{"formula": "RbLiTa2O6", "sg": "Pmm2", "case": "-1% uniaxial strain along [100]", "xc": "GGA-PBEsol", "a [angstrom]": 3.951, "lattice parameter b [angstrom]": 7.967, "lattice parameter c [angstrom]": 4.034, "mass density [g/cm³]": 7.197, "⟨d_NN⟩ [angstrom]": 2.026, "minimum first-shell coordination distance d_min of Li [angstrom]": 2.013}
{"formula": "GaAlB2N4", "sg": "P3m1", "xc": "GGA-PBEsol", "a [angstrom]": 2.855, "lattice parameter c [angstrom]": 18.95, "mass density [g/cm³]": 4.328, "⟨d_NN⟩ [angstrom]": 1.674, "minimum first-shell coordination distance d_min of B [angstrom]": 1.511, "d_max from B to its first coordination shell [angstrom]": 1.733}
{"formula": "LaBiFe2O6", "sg": "R32", "xc": "GGA-PBEsol", "a [angstrom]": 5.480, "lattice parameter c [angstrom]": 13.03, "mass density [g/cm³]": 8.165, "⟨d_NN⟩ [angstrom]": 2.037}
{"formula": "AuO2", "sg": "Cmcm", "case": "+0.8% [100] uniaxial strain", "xc": "PBE+D3(BJ)", "a [angstrom]": 3.066, "lattice parameter b [angstrom]": 10.66, "lattice parameter c [angstrom]": 5.104, "mass density [g/cm³]": 9.120, "⟨d_NN⟩ [angstrom]": 1.990, "minimum first-shell coordination distance d_min of O [angstrom]": 1.989}